Calculated properties

* LaPtGeSi(010) in P2_1/m, No. 11, t_film = 13.0 Å: r2SCAN surface energy per unit area 1.17 J/m^2
* Ti5Si in Cmmm: r2SCAN+D3(BJ)-ATM+SOC mean atomic volume 15.9 Å3/atom
* V2Se in P4/nmm, No. 129, freestanding sheet, 3-layer slab: r2SCAN workfunction 4.08 eV
* LaY2In6 in P6/mmm, No. 191, neutral Y-site vacancy, 27 atoms per supercell: r2SCAN+SOC density of states within about 0.4 eV of the Fermi energy 0.526 states/eV per atom